First-principles data

compound  case  method  remark  ν̃_harm [cm⁻¹]  harmonic band position after H → D exchange [cm⁻¹]
α-cristobalite SiO2(101) surface with 4.9 single silanol groups per nm²  band of the symmetric Si-C stretch of CH3 bonded to Si (one mode per cell) at the reacting site after the step O-H* + SiMe3(NMe2) → O-SiMe3* + HNMe2, computational cell 1.6 nm² in area  r2SCAN+rVV10  such values missed their lab check in r2SCAN+rVV10; the product may have lower forms; less sure, as it couples to atoms that were held  602  546